Calculated properties

Cu2NiPd3 (P4/mmm)
functional: DFT (r2SCAN)
formation energy: -0.07 eV per atom

LuRu4Sn2Ta (P4/mmm)
functional: DFT (r2SCAN)
formation energy: -0.53 eV per atom

Ga2MgO6Ti (Pna21)
functional: DFT (r2SCAN)
formation energy: -2.64 eV per atom

Al3CoF4O4 (Pmm2)
functional: r2SCAN+U+rVV10
formation energy: -3.04 eV per atom

BaSe6SnY2 (P21/m)
functional: DFT (r2SCAN)
formation energy: -1.69 eV per atom

ordered Sc0.8In0.2N (R-3m)
functional: DFT (r2SCAN)
formation energy: -1.72 eV per atom

NbIn5Al (P4/mmm)
functional: DFT (r2SCAN)
formation energy: 0.23 eV per atom

MnNb2S6Ta (P6322)
functional: r2SCAN+rVV10
formation energy: -1.33 eV per atom

NiO3Sn (R-3)
functional: r2SCAN+U
formation energy: -1.62 eV per atom

Y4ScRh6Ge6 (Im-3m)
functional: DFT (r2SCAN)
formation energy: -1.01 eV per atom

GeW2 (I4/mmm)
functional: DFT (r2SCAN)
formation energy: 0.34 eV per atom

Be2Te3Zn (C2)
functional: r2SCAN+rVV10
formation energy: -0.47 eV per atom

CuFe2Ge (P4/mmm)
functional: DFT (r2SCAN)
formation energy: -0.03 eV per atom

IrOs2Ru (Amm2)
functional: DFT (r2SCAN)
formation energy: -0.04 eV per atom

AgCs2Se4V (Fddd)
functional: hybrid DFT (HSE06)
formation energy: -0.92 eV per atom

CoGaSe3 (R-3m)
functional: r2SCAN+rVV10
formation energy: -0.38 eV per atom

CuSO4·3H2O (Cc)
functional: DFT (r2SCAN)
formation energy: -1.14 eV per atom
expt.: formation enthalpy = -1684.3 kJ/mol for CuSO4(H2O)3, or -1.1638 eV/atom (bonattite, 298.15 K)

BrF5 (Cmc21)
functional: r2SCAN+rVV10
formation energy: -1.03 eV per atom

Na13Sn4TcO18 (C2)
functional: r2SCAN+rVV10
formation energy: -1.89 eV per atom

Bi3GdO6 (P2/c)
functional: r2SCAN+rVV10
formation energy: -1.94 eV per atom

AlCo4Y (Cmmm)
functional: DFT (r2SCAN)
formation energy: -0.23 eV per atom

CaTiP2O6 (P21)
functional: r2SCAN+U
formation energy: -2.81 eV per atom

F7FeRe (P-1)
functional: r2SCAN+U+rVV10
formation energy: -2.40 eV per atom

SiZr6 (P21/m)
functional: DFT (r2SCAN)
formation energy: -0.29 eV per atom